First-principles data

Compound	Symmetry	Theory	Result
Ba2UPuO6	I4/m	r²SCAN+U	V/N 17.1 Å³ per atom
TlInGa2F8	P-3m1	DFT (r2SCAN)	energy offset between the first and second valence bands 1.46 eV
InSbO4	Cmmm	DFT (r2SCAN)	⟨q_Bader⟩(In) 2.05 e; ⟨q_Bader⟩(Sb) 3.07 e; ⟨q_Bader⟩(O) -1.28 e
cubic perovskite CsCaBr3	-	hybrid DFT (HSE06)	calculated bandgap energy 5.72 eV
CoIr3	Pmmn	DFT (r2SCAN)	N(E_F) including spin-orbit coupling 0.85 per eV per atom; E_coh with spin-orbit coupling 5.92 eV per atom
BaPd2Al5	Immm	DFT (r2SCAN)	ΔH_f -0.64 eV per atom
Ba3In8Al3	C2/m	DFT (r2SCAN)	width of the photon-energy range with hyperbolic dispersion 0.00 eV; mean interband ε″ (800–2500 nm) 43
CsNi(CO3)2	C2/c	r²SCAN+U	net magnetization 0.086 T; Fermi-level spin polarization 100 %
Mg2Am3Sb3O14	R-3m	DFT (r2SCAN)	nearest-neighbour Sb–O distance 1.94 Å; nearest-neighbour Mg–O distance 1.99 Å; nearest-neighbour Am–O distance 2.33 Å
TiPTe	Immm	DFT (r2SCAN)	ε_2 at 0.5 eV excluding the intraband (Drude) term 24; ε_2 at 0.75 eV excluding the intraband (Drude) term 17; ε_2 at 1 eV excluding the intraband (Drude) term 25; ε_2 at 1.25 eV excluding the intraband (Drude) term 24; ε_2 at 1.5 eV excluding the intraband (Drude) term 19; ε_2 at 2 eV excluding the intraband (Drude) term 16
CaYbInS4	Pnma	r²SCAN+rVV10	ΔH_f -1.71 eV per atom
LaY2Ni	Pnma	DFT (r2SCAN)	net magnetization 0.099 T; Fermi-level spin polarization 44 %
C28H32MnN10O8	P-1	r²SCAN+rVV10	net spin moment 0.06 μ_B/atom
Na2CeNdSe4	P2/m	r²SCAN+rVV10	energy separation to the next valence band of the same spin 1.45 eV; E_VBM − E_VBM(opposite spin) 1.49 eV
Ba2LaFe2O7	I4/mmm	r²SCAN+U	net spin moment 0.75 μ_B/atom
YSc2Ru3	P4/mmm	DFT (r2SCAN)	calculated bandgap energy 0.00 eV
AgNbS4	P1	hybrid DFT (HSE06)	calculated direct band gap 2.00 eV; calculated SOC-corrected band gap 1.95 eV
Rb2BrClF8	Immm	DFT (r2SCAN)	mean Rb Bader volume 25.8 Å3; mean Br Bader volume 19.4 Å3; mean Cl Bader volume 12.9 Å3; mean F Bader volume 15.0 Å3
AcSi7P10	P1	DFT (r2SCAN)	⟨q_Bader⟩(Ac) 1.99 e; ⟨q_Bader⟩(Si) 2.04 e; ⟨q_Bader⟩(P) -1.63 e
Mg2Cu2Zn	Immm	DFT (r2SCAN)	principal component of the electric field gradient at the magnesium site -0.80 ×10²¹ V/m²; η of the EFG at Mg 0.43; absolute value of the nuclear quadrupole coupling constant of magnesium 3.86 MHz; frequency of the uppermost Mg NQR line 1.12 MHz; principal component of the electric field gradient at the copper site -4.44 ×10²¹ V/m²; η of the EFG at Cu 0.93
Ti2Pd9In	P4/mmm	DFT (r2SCAN)	nearest-neighbour Ti–Pd distance 2.69 Å; shortest Pd–Pd distance 2.73 Å; nearest-neighbour Pd–In distance 2.78 Å
Ti2Bi3Sb	Fmm2	DFT (r2SCAN)	density of states at the Fermi level 0.29 per eV per atom
Ni2GaTe3	P-3m1	r²SCAN+rVV10	ΔH_f -0.21 eV per atom
ZnTa2(P2O7)3	P21/c	DFT (r2SCAN)	E_coh with spin-orbit coupling 5.71 eV per atom